## CaGeTeSe [P2/m]
WC results
remark: doubtful: the cell and its end members may not have kept one structure
CaGeTe2–CaGeSe2 mixing energy (R-3m endmembers as reference): 41.65 meV atom⁻¹